Computed values

With r²SCAN+rVV10, we obtain for the intralayer Se interstitial in freestanding monolayer 2H-WSe$_{2}$ under 4% biaxial tensile strain a q at E$_{F}$ = E$_{VBM}$ + E$_{g}$/2 of 0.00 e.
With HSE06 hybrid DFT, we obtain for Au adatom on freestanding monolayer 1T-PtSe$_{2}$ a q at E$_{F}$ = E$_{VBM}$ + E$_{g}$/2 of 0.00 e, a most positive stable charge state of 1 e and a most negative stable charge state of -1 e.
Calculations on H-adatom-decorated Ti_Mo in isolated 1L 2H-MoSe$_{2}$ with r²SCAN+rVV10 yield a q at E$_{F}$ = E$_{VBM}$ + E$_{g}$/2 of -1 e.
Calculations on free-standing 2H-WS$_{2}$ monolayer with an adsorbed Zr atom with r²SCAN+rVV10 yield a q at E$_{F}$ = E$_{VBM}$ + E$_{g}$/2 of 1 e.
With dielectric-dependent range-separated hybrid r²SCAN, we obtain for S-substitutional Te in freestanding ML 1T-HfS$_{2}$ (remark: a charge is only barely stable) a q at E$_{F}$ = E$_{VBM}$ + E$_{g}$/2 of 0.00 e, a most positive stable charge state of 2 e and a most negative stable charge state of 0.00 e.
With HSE06 hybrid DFT, we obtain for free-standing 2H-MoTe$_{2}$ monolayer with an adsorbed Cl atom a q at E$_{F}$ = E$_{VBM}$ + E$_{g}$/2 of -1 e, a most positive stable charge state of 1 e and a most negative stable charge state of -1 e.
With HSE06 hybrid DFT, we obtain for free-standing 2H-MoS$_{2}$ monolayer with an adsorbed Au atom a q at E$_{F}$ = E$_{VBM}$ + E$_{g}$/2 of 0.00 e, a most positive stable charge state of 1 e and a most negative stable charge state of 0.00 e.
With dielectric-dependent range-separated hybrid r²SCAN, we obtain for a vacancy on an inner site of N in free-standing monolayer WSi2N4 (remark: a charge is only barely stable) a q at E$_{F}$ = E$_{VBM}$ + E$_{g}$/2 of 0.00 e, a most positive stable charge state of 1 e and a most negative stable charge state of -2 e.
With dielectric-dependent range-separated hybrid r²SCAN, we obtain for chromium on the boron site in freestanding monolayer h-BN a q at E$_{F}$ = E$_{VBM}$ + E$_{g}$/2 of 0.00 e, a most positive stable charge state of 1 e and a most negative stable charge state of -1 e.
Calculations on an extra C atom at an interstitial site inside free-standing monolayer InSe with HSE06 hybrid DFT yield a q at E$_{F}$ = E$_{VBM}$ + E$_{g}$/2 of 0.00 e, a most positive stable charge state of 1 e and a most negative stable charge state of -1 e.
Calculations on Ga-substitutional Sb in freestanding ML GaS with dielectric-dependent range-separated hybrid r²SCAN yield a q at E$_{F}$ = E$_{VBM}$ + E$_{g}$/2 of 0.00 e, a most positive stable charge state of 2 e and a most negative stable charge state of -2 e.
With r²SCAN+rVV10, we obtain for Te on S's site in free-standing monolayer 1T-ZrS2 a q at E$_{F}$ = E$_{VBM}$ + E$_{g}$/2 of 0.00 e.
Calculations on S-substitutional C in freestanding ML 1T-PtS$_{2}$ with r²SCAN+rVV10 yield a q at E$_{F}$ = E$_{VBM}$ + E$_{g}$/2 of 0.00 e.
With HSE06 hybrid DFT, we obtain for C on Se's site in free-standing monolayer PdSe2 (pentagonal) (remark: a charge is only barely stable) a q at E$_{F}$ = E$_{VBM}$ + E$_{g}$/2 of 0.00 e, a most positive stable charge state of 0.00 e and a most negative stable charge state of -1 e.
Calculations on a single S atom adsorbed on the Se side of free-standing 2H Janus WSSe monolayer with dielectric-dependent range-separated hybrid r²SCAN yield a q at E$_{F}$ = E$_{VBM}$ + E$_{g}$/2 of 0.00 e, a most positive stable charge state of 0.00 e and a most negative stable charge state of -1 e.
With dielectric-dependent range-separated hybrid r²SCAN, we obtain for substitutional Zr at the Cl site in a freestanding β-ZrNCl monolayer (remark: a further charge may be stable) a q at E$_{F}$ = E$_{VBM}$ + E$_{g}$/2 of 2 e, a most positive stable charge state of 2 e and a most negative stable charge state of 0.00 e.
Calculations on one F adatom on unsupported pentagonal single-layer PdS$_{2}$ with dielectric-dependent range-separated hybrid r²SCAN yield a q at E$_{F}$ = E$_{VBM}$ + E$_{g}$/2 of 0.00 e, a most positive stable charge state of 1 e and a most negative stable charge state of -1 e.
Calculations on P on Sb's site in free-standing monolayer antimonene (buckled honeycomb) with dielectric-dependent range-separated hybrid r²SCAN yield a q at E$_{F}$ = E$_{VBM}$ + E$_{g}$/2 of 0.00 e and a lone stable charge state of 0.00 e.
Calculations on In on Sn's site in free-standing monolayer SnSe (puckered) with r²SCAN+rVV10 yield a q at E$_{F}$ = E$_{VBM}$ + E$_{g}$/2 of -1 e.
With HSE06 hybrid DFT, we obtain for free-standing single layer of BiOCl with one Cl atom missing a q at E$_{F}$ = E$_{VBM}$ + E$_{g}$/2 of 1 e, a most positive stable charge state of 1 e and a most negative stable charge state of -1 e.
Calculations on monolayer phosphorene (free-standing) containing Ge_P with rev-vdW-DF2 yield a q at E$_{F}$ = E$_{VBM}$ + E$_{g}$/2 of 0.00 e.